Calculated properties

r²SCAN run on rhombohedral aluminum trifluoride, interstitial nitrogen atom (Nᵢ) (remark: the guest may have taken a host atom's site) finished: distance from the N atom to its nearest neighbour, F (charge +3) = 1.41 Å, distance from the N atom to its nearest neighbour, Al (charge -3) = 1.78 Å